DFT results

intermetallic Sc$_3$HfAl$_8$ (space group R3m) was studied in r²SCAN, where its formation energy equals -0.52 eV atom⁻¹.